Computed values

Task: estimate the DFT (PBEsol) result for ZrTiO4 (Cmmm) (+1.6% biaxial strain in the (100) plane).
Answer: lowest zone-center optical phonon frequency (negative if imaginary) -245.8 cm^-1

Task: estimate the PET-OMAD-S (machine-learned potential) result for WMo2C3 (P-6m2) (at 9 GPa).
Answer: lowest zone-center optical phonon frequency (negative if imaginary) 161.0 cm^-1

Q: What does non-SCC DFTB (tight binding) give for high tridymite (SiO2)?
A: The lowest zone-center optical phonon frequency (negative if imaginary) is -104.7 cm^-1.

Q: What does CHGNet 0.3.0+D3(BJ) (machine-learned potential) give for half-Heusler YPdBi?
A: The lowest zone-center optical phonon frequency (negative if imaginary) is 96.04 cm^-1.

Task: estimate the r2SCAN meta-GGA result for C15 CaPd2 (Fd-3m, no. 227) (under 4 GPa pressure).
Answer: lowest zone-center optical phonon frequency (negative if imaginary) 67.50 cm^-1

Q: What does DFT (PBEsol) give for Nb2CP MAX phase?
A: The lowest zone-center optical phonon frequency (negative if imaginary) is 125.4 cm^-1.

Task: estimate the PET-OMat-S (machine-learned potential) result for Ag3AsSe4 (I-42m).
Answer: lowest zone-center optical phonon frequency (negative if imaginary) 27.45 cm^-1

Task: estimate the SevenNet-l3i5 (machine-learned potential) result for a sheet of S1 Sb2 Te2 (biaxial in-plane strain ε = +2.25%).
Answer: lowest zone-center optical phonon frequency (negative if imaginary) 11.12 cm^-1

Q: What does MACE-MPA-0+D3(BJ) (machine-learned potential) give for Bi2 O6 Pb1 Zr1 (R3, no. 146)?
A: The lowest zone-center optical phonon frequency (negative if imaginary) is 70.74 cm^-1.

Task: estimate the DFT (PBE) result for Na2PtO2 (Immm) (+2.4% biaxial strain in the (001) plane, other dimensions held).
Answer: lowest zone-center optical phonon frequency (negative if imaginary) 115.3 cm^-1

Q: What does PET-MAD-S 1.6 (machine-learned potential) give for F1 Rb2 Te2 Y1 (Cmmm, no. 65)?
A: The lowest zone-center optical phonon frequency (negative if imaginary) is -180.6 cm^-1.

Task: estimate the PET-OMAD-S (machine-learned potential) result for Hf1 N3 Ti1 Zr1 (P-6m2, no. 187).
Answer: lowest zone-center optical phonon frequency (negative if imaginary) 63.56 cm^-1

Task: estimate the DFT (PBEsol) result for Al1 O3 Sc1 (R3c, no. 161) (+1.5% (0001) biaxial strain).
Answer: lowest zone-center optical phonon frequency (negative if imaginary) 230.4 cm^-1, orientationally averaged electronic relative permittivity εr,∞ 4.285, directionally averaged long-wavelength refractive index 2.070 and signed birefringence (nε − nω) -0.076

Q: What does r2SCAN meta-GGA give for AlNbO4 (P-4m2)?
A: The lowest zone-center optical phonon frequency (negative if imaginary) is 13.57 cm^-1.

Q: What does EAM (force field) give for Co10 Cu1 Ni1 (P3m1, no. 156)?
A: The lowest zone-center optical phonon frequency (negative if imaginary) is 34.87 cm^-1.

Q: What does r2SCAN meta-GGA give for Al2 Cu1 In1 O4 (P-6m2, no. 187)?
A: The lowest zone-center optical phonon frequency (negative if imaginary) is 61.89 cm^-1.

Q: What does DFT-LDA give for Al2 N4 Sc1 Y1 (P2/m, no. 10) (-1.5% (001) biaxial strain)?
A: The lowest zone-center optical phonon frequency (negative if imaginary) is 131.4 cm^-1.

Q: What does DFT (PBE) give for KLaHf2O6 (P4/mmm)?
A: The lowest zone-center optical phonon frequency (negative if imaginary) is -73.85 cm^-1.

Q: What does MACE-MPA-0 (machine-learned potential) give for N1 O3 Ti3 (R-3m, no. 166)?
A: The lowest zone-center optical phonon frequency (negative if imaginary) is -63.09 cm^-1.

Task: estimate the DFT (PBEsol) result for ordered Si0.625Ge0.375 (P-43m, no. 215) ([110] axis strained uniaxially by -0.75%).
Answer: lowest zone-center optical phonon frequency (negative if imaginary) 91.63 cm^-1

Q: What does PET-OMat-S (machine-learned potential) give for Al1 N3 Sc2 (Immm, no. 71)?
A: The lowest zone-center optical phonon frequency (negative if imaginary) is 24.64 cm^-1.

Q: What does PET-OMat-S (machine-learned potential) give for Ag6 In1 Sn1 (P4/mmm, no. 123)?
A: The lowest zone-center optical phonon frequency (negative if imaginary) is 57.27 cm^-1.

Q: What does PET-OMat-S (machine-learned potential) give for Hg1 S1 Te3 Zn3 (P3m1, no. 156)?
A: The lowest zone-center optical phonon frequency (negative if imaginary) is 22.18 cm^-1.

Q: What does PET-OMat-S (machine-learned potential) give for Bi1 In1 (P4/nmm, no. 129) (ε = +2.4% along [001], all other strain components zero)?
A: The lowest zone-center optical phonon frequency (negative if imaginary) is 29.33 cm^-1.